Calculated properties

We ran hybrid DFT (HSE06) on the F_O-V_Hf associate in o-HfO2 (#29) (remark: F_O–v_Hf(+1) can rearrange into a lower defect; the host may rearrange around F_O–v_Hf(+1); the host may rearrange around F_O–v_Hf(0); F_O–v_Hf can rearrange into a lower defect) and found that its donor level (1+/0) above E_v is 1.15 eV and its donor level (1+/0) below E_c is 4.94 eV.
When the Te_Si-V_Si associate in Si is calculated with DFT (r2SCAN) (remark: at or just beyond a band edge in HSE06), the double donor level (2+/1+) above E_v is -0.13 eV.
We ran r²SCAN+rVV10 with HSE06 band edges on interstitial Si in Al2SiTe (I-42d) and found that its double donor level (2+/1+) above E_v is 0.62 eV, its double donor level (2+/1+) below E_c is 0.96 eV, its donor level (1+/0) above E_v is 0.96 eV and its donor level (1+/0) below E_c is 0.62 eV.
When interstitial H in Ag3P11 (Cm) is calculated with r²SCAN with HSE06 band edges, the transition level (1+/1−) above E_v is 0.72 eV and the transition level (1+/1−) below E_c is 0.72 eV.
When a Fe_Zn center in ZnTbCsSe3 (#63) is calculated with hybrid DFT (HSE06) (remark: 4f levels left out), the donor level (1+/0) above E_v is 0.65 eV, the donor level (1+/0) below E_c is 2.34 eV, the acceptor level (0/1−) above E_v is 2.23 eV and the acceptor level (0/1−) below E_c is 0.75 eV.
When the Mg_Al-H_i associate in theta-Al2O3 is calculated with PBE0, the donor level (1+/0) above E_v is 0.55 eV and the transition level (0/2−) above E_v is 5.37 eV.
We ran r²SCAN with HSE06 band edges on a H_i center in NiAgSbS3 (#19) (remark: further charges may be stable) and found that its transition level (1+/1−) above E_v is 1.13 eV and its transition level (1+/1−) below E_c is 0.60 eV.
When a V_Se center in InCd2AgSe4 (#121) is calculated with r²SCAN+rVV10 with HSE06 band edges (remark: further charges may be stable), the transition level (2+/0) above E_v is 0.48 eV and the transition level (2+/0) below E_c is 0.72 eV.
When a V_Ge center in BaGe4O9 (#150) (site 6g at 0.15 0.66 0.59) is calculated with hybrid DFT (HSE06), the transition level (2−/4−) above E_v is 3.39 eV and the transition level (2−/4−) below E_c is 1.80 eV.
We ran hybrid DFT (HSE06) on a Cl_Se center in YSeF (#11) (site 2e at 0.16 0.25 0.99) (remark: further charges may be stable) and found that its donor level (1+/0) above E_v is 2.98 eV and its donor level (1+/0) below E_c is 0.07 eV.
We ran DFT (r2SCAN) on the Si_C-C_i associate in 4H-SiC (remark: Si_C–C_i(+4) has rearranged away from the named sites; Si_C–C_i(+4) may not be converged; Si_C–C_i(+2) has rearranged away from the named sites) and found that its transition level (4+/2+) above E_v is 0.75 eV.
We ran hybrid DFT (HSE06) on Si on Zr's site next to Ti on Zr's site in monoclinic ZrO2 (P21/c) (remark: the host may rearrange around Si_Zr–Ti_Zr(+2); the host may rearrange around Si_Zr–Ti_Zr(+3)) and found that its triple donor level (3+/2+) above E_v is 0.30 eV and its triple donor level (3+/2+) below E_c is 4.90 eV.
When a Hf_Mg center in HfMg2O4 (#12) is calculated with hybrid DFT (HSE06) (remark: further charges may be stable), the double donor level (2+/1+) above E_v is 4.81 eV, the double donor level (2+/1+) below E_c is 0.68 eV, the donor level (1+/0) above E_v is 4.92 eV and the donor level (1+/0) below E_c is 0.56 eV.
We ran DFT (r2SCAN) on the C_Ga-F_N associate in GaN (remark: the host may rearrange around C_Ga–F_N(-1); at or just beyond a band edge in HSE06) and found that its acceptor level (0/1−) above E_v is 2.69 eV.
When a Ni_Ta center in Ta3N5 (#63) (site 8f at 0 0.13 0.56) is calculated with r²SCAN with HSE06 band edges (remark: further charges may be stable), the acceptor level (0/1−) above E_v is 0.00 eV, the acceptor level (0/1−) below E_c is 2.23 eV, the double acceptor level (1−/2−) above E_v is 1.13 eV, the double acceptor level (1−/2−) below E_c is 1.11 eV, the triple acceptor level (2−/3−) above E_v is 1.39 eV and the triple acceptor level (2−/3−) below E_c is 0.85 eV.
We ran DD-RSH-CAM on a F_S center in HgCu2SiSe2S2 (#42) and found that its transition level (1+/1−) above E_v is 1.41 eV and its transition level (1+/1−) below E_c is 0.30 eV.